DFT results

Crystal, Space group, System, Method, E_surf [J/m²]
cubic Li2AgCd, F-43m, "(100)-oriented surface, 6.9 Å thick layer", DFT-PBEsol, 0.83
AgInTe2, R3m, "(11-20) surface, 7.0 Å film", DFT-PBE, 0.20
MAX-phase Ta2GaC, -, "(11-20)-oriented surface, 4.6 Å thick layer", DFT-PBEsol, 2.82
TaNi3, Pmmn, "(100) surface, 10.6 Å film", PET-OMat-S (machine-learned potential), 2.30